| compound | space group | system | method | remark | substitution energy [eV] |
|---|---|---|---|---|---|
| VMgO3 | Cmcm, no. 63 | substitutional Ga on the Mg site (Ga_{Mg}), 1 in 6 | HSE06 | doubtful: it includes the strain energy of another functional's geometry | 3.3 |
| ZnNi2SrF8 | Cmmm, no. 65 | substitutional S on the F site (SF) (next to 2 Ni and 1 Zn), 1 in 32 | PBEsol | - | 3.3 |
| TaTi3C2 | P6_3/mmc, no. 194 | substitutional P on the C site (PC), 1 in 16 | SevenNet-0 (machine-learned potential) | - | 0.5 |
| Zr3AlC2 MAX phase | P63/mmc | Ca substituting for Zr (6-fold site), 1 in 18 | HSE06 | - | 4.0 |
| CdCu2SiSe4 | Pmn2_1, no. 31 | substitutional As on the Cu site (AsCu), 1 in 8 | LDA | doubtful: it includes the strain energy of another functional's geometry | 2.2 |
| Ga3PAsSb | P-4m2, no. 115 | substitutional Bi on the As site (BiAs), 1 in 4 | r2SCAN+D3(BJ)-ATM | - | 1.2 |
| rock-salt ZnO | Fm-3m | Fe substituting for Zn, 1 in 16 | r2SCAN | doubtful: the run may have ended in a false, metastable or unconverged electronic or spin state | 1.1 |
| Ag2CuAl | P4mm | Sn substituting for Al, 1 in 8 | HSE06 | - | 0.8 |
| PuRuB4 | Cmmm | W substituting for Pu, 1 in 4 | PBEsol | not the ground state | 3.7 |
| Ga4InAs2Sb3 | F222, no. 22 | substitutional Zn on the Ga site (ZnGa) (site 2 of 2), 1 in 12 | PBEsol | - | 0.4 |
| TiZrSe4 | P2/m, no. 10 | substitutional Al on the Zr site (AlZr), 1 in 4 | rVV10 | - | 2.4 |
| TiNaCsO3 | Cmcm, no. 63 | substitutional S on the O site (SO) (6-fold site), 1 in 18 | PBEsol | doubtful: it relaxed to a cell whose proportions differ from the given one's by over 8% | 2.9 |